Calculations on the etch step (*Ge)3GeH + H2O(g) + NH3(g) → (*Ge)3Ge(OH) + H2(g) + NH3(g) (H2O replacing H, with NH3 as the proton's relay) on Ge(111), with one H on each top Ge atom (1.25 nm² cell) with r2SCAN+rVV10 yield a Ge-O distance at the transition state (a bond that the reaction forms) of 1.88 Å, a N-H distance at the transition state (a bond that the reaction forms) of 1.03 Å, a H-H distance at the transition state (a bond that the reaction forms) of 1.10 Å, a scissile O–H bond length in the transition structure of 1.85 Å, a scissile N–H bond length in the transition structure of 1.22 Å and a scissile Ge–H bond length in the transition structure of 1.81 Å.
Calculations on the etch step (*Si)Ge(OH)3 + H2O(g) → *SiH + Ge(OH)4(g) (H2O breaking the last Ge-Si back bond; once the site has reacted with 2 H2O) on (2×1)-reconstructed Si0.5Ge0.5(100) surface with each dimer atom terminated by one hydrogen atom (at the Ge that starts bonded to O at 1.78, O at 1.79, O at 1.80 and Si at 2.39 Å, whose 2.39 Å bond breaks, 1.22 nm² cell) with r2SCAN+rVV10 (remark: one random arrangement of the alloy; the saddle covers only part of the step) yield a Ge-O distance at the transition state (a bond that the reaction forms) of 1.95 Å, a Si-H distance at the transition state (a bond that the reaction forms) of 2.50 Å, a scissile O–H bond length in the transition structure of 0.99 Å and a scissile Ge–Si bond length in the transition structure of 3.63 Å.